Q: What does r2SCAN meta-GGA give for the recoil ejection of H from the surface of initially bare W(110), then modified (added H: 10.6 per nm²) (kick along the outward normal to the H atom, which has 3 H-W bonds to the surface and is outermost, 0.85 nm² cell at 0 K)?
A: The mean hydrogen-tungsten bond length to the surface before the kick is 2.00 Å, the net atomic charge from Bader analysis of the H atom about to be kicked is -0.42 e and the average Bader charge on the bonded W neighbours prior to recoil is 0.28 e.

Task: estimate the r2SCAN on r2SCAN+rVV10 geometries result for a C atom (bonded to O and Co) of intact adsorbed CoCp(CO)2 on bare, unpassivated (10-10) AlN (adsorbate coverage of 1.08 per nm²) (remark: less sure, as electrons probably drifted into a level that the hole pulls down).
Answer: net Bader charge of the core-ionized carbon atom, core-hole charge included 0.14 e and Bader electron gain ΔN of the adsorbate in response to core ionization (overestimates the transferred charge) 0.30

Task: estimate the r2SCAN meta-GGA result for an O atom (bonded to 1 In, 1 Ga and 1 Zn; 2.90 Å from the defect) at interstitial H (charge +1; as a hydroxyl; nearest metals Ga at 2.4 Å, Ga at 2.6 Å, In at 2.8 Å, In at 3.1 Å and Zn at 3.3 Å) in InGaZnO4 (amorphous, low density, 5.24 g/cm³) (remark: not checked against measurements; a learned potential made the glass; includes a lasting rearrangement of the glass; without the cell's charged background, about 0.2 eV higher per unit of positive charge; with the core hole its sign may differ).
Answer: initial-state contribution to the O 1s binding energy shift from the average over O atoms in the defect-free film -0.45 eV and defect-induced initial-state shift in the O 1s binding energy of the same atom 0.12 eV

Task: estimate the r2SCAN meta-GGA result for Hf migration by the interstitial mechanism in wurtzite BeO [P63mc] (path: the lowest for long-range travel within one plane, charge +2) (remark: a rival form or path lies close; not checked against measurements).
Answer: minimum eigenvalue of ΔPij = Pij(saddle) − ⟨Pij(ground state)⟩, averaged over orientations, P being the elastic dipole tensor (positive for expansion) -2.1 eV, ΔP2 (ΔP1 ≤ ΔP2 ≤ ΔP3), principal values of the saddle-point elastic dipole minus the orientation-averaged ground-state dipole, positive = expansive -1.7 eV and maximum eigenvalue of the elastic dipole difference P_saddle − ⟨Pgs⟩, with ⟨ ⟩ the average over orientations (positive = expansive) 21.7 eV

Task: estimate the r2SCAN+rVV10 result for tetragonal (P42/nmc) Hf0.5Zr0.5O2 with Mg on 6.25% of the cation sites and compensating vacancies on 3.12% of the O sites (clamped to the polar phase's (111) plane at -2% biaxial strain, in its own lowest orientation, one quasi-random Hf15Zr15Mg2O62 cell) (remark: the tetragonal cell is distorted, and is tetragonal only on average).
Answer: effective coordination number around Mg 5.0, mean bond length of magnesium atoms 2.075 Å, effective coordination number around Hf 6.5, mean bond length of hafnium atoms 2.123 Å, effective coordination number around Zr 6.7 and mean bond length of zirconium atoms 2.149 Å

Task: estimate the r2SCAN with half a core hole result for an O atom (neighbours Ga at 1.88 Å (which has 4 O), In at 2.08 Å (4 O), In at 2.13 Å (4 O); 2.35 Å from the defect) at an O vacancy (charge 0; the missing O was bonded to 3 In and 1 Ga; nearest metals In at 1.6 Å, In at 2.0 Å, Ga at 2.4 Å, In at 2.4 Å and In at 3.7 Å) in amorphous In-Ga oxide (In:Ga = 1:1) (1 eV broadening, energy scale calibrated to ZnO's measured peak) (remark: such values missed their lab check; a learned potential made the glass).
Answer: O K-edge absorption onset at a cross section of 0.25 Mb 531.01 eV, normalized first moment of the O K-edge XAS spectrum over 528–548 eV 538.48 eV, O K-edge NEXAFS peak position (1st of 2) 533.5 eV and E_peak (O K-edge XAS, 2nd of 2 peaks) 539.4 eV

Task: estimate the HSE06 hybrid DFT result for a magnesium-for-germanium substitution in alpha-quartz GeO2 [No. 152] (charge +1, spin 3/2, about C2 symmetry, nucleus: Ge with 4 O at 1.72 to 1.82 Å, 1.82 Å from the atom with the most spin, mean of 2 alike) (remark: a lower, rearranged state exists; the ground state is unsure; the isotropic part lacks core polarization).
Answer: smallest-magnitude principal value of the ⁷³Ge hyperfine tensor 4.70 MHz, intermediate-magnitude principal value of the ⁷³Ge hyperfine tensor 4.93 MHz and principal component of A(⁷³Ge) with the largest absolute value 5.21 MHz

Q: What does harmonic transition-state theory on optB88-vdW//rev-vdW-DF2 give for the dissociation of SiH3F* into SiH3* and F* on the Si-terminated HfSi(210) surface (lattice parameters b < c < a) (remark: the same calculation in rev-vdW-DF2 missed its lab check on barriers)?
A: The log10(kf/s⁻¹) at 200 °C is 7.4, the log10(kf/s⁻¹) at 300 °C is 8.3, the log10(kf/s⁻¹) at 400 °C is 9.0, the 300 °C reverse rate constant per site at unit coverages, log10(k/s⁻¹) is 5.3 and the log10 of the reaction probability per incident gas molecule at 300 °C is 0.0.